Task: estimate the HSE06+D3 result for barium orthoplumbate [I4/mmm, #139].
Answer: E_form -2.14 eV atom⁻¹

Q: What does DFT (r2SCAN) give for VNiSb2 [Pmma, #51]?
A: The E_form is -0.22 eV atom⁻¹.

Task: estimate the DFT (r2SCAN) result for Na2Ir3PdB4 [C2].
Answer: E_form -0.37 eV atom⁻¹

Task: estimate the r²SCAN+rVV10 result for YIn3Cl6 [P21/c].
Answer: E_form -1.67 eV atom⁻¹

Task: estimate the DFT (r2SCAN) result for LaScNi4 [F-43m, #216].
Answer: E_form -0.32 eV atom⁻¹

Q: What does DFT (r2SCAN) give for Co9Ga8Ge2 [R-3m]?
A: The E_form is -0.14 eV atom⁻¹.

Task: estimate the DFT (r2SCAN) result for AgFeO3 [P4/mbm, #127].
Answer: E_form -0.79 eV atom⁻¹

Task: estimate the r²SCAN+U result for MnCrTiO4 [P41, #76].
Answer: E_form -2.59 eV atom⁻¹

Q: What does DFT (r2SCAN) give for PaRu3B [Pm-3m]?
A: The E_form is -0.63 eV atom⁻¹.

Task: estimate the DFT (r2SCAN) result for Rb2U3O10 [I4/mmm, #139].
Answer: E_form -2.96 eV atom⁻¹

Task: estimate the r²SCAN+U result for ZnFeOF3 [Cc, #9].
Answer: E_form -2.34 eV atom⁻¹

Task: estimate the DFT (r2SCAN) result for SrIr2P2 [P3221, #154].
Answer: E_form -1.04 eV atom⁻¹

Q: What does DFT-PBE give for Li2AgAl [F-43m]?
A: The E_form is -0.25 eV atom⁻¹.

Task: estimate the DFT-PBE result for GdYb2Mg2 [I4/mmm, #139].
Answer: E_form -0.06 eV atom⁻¹

Task: estimate the DFT (r2SCAN) result for Cs2IrH5 [P4/mmm, #123].
Answer: E_form -0.31 eV atom⁻¹

Experiment gives Sr3(PO4)2 (R-3m) a formation enthalpy of -987.3 kcal/mol, or -3.293 eV/atom (298 K).
Q: What does DFT (r2SCAN) give for α-Sr3(PO4)2 [R-3m]?
A: The E_form is -3.16 eV atom⁻¹.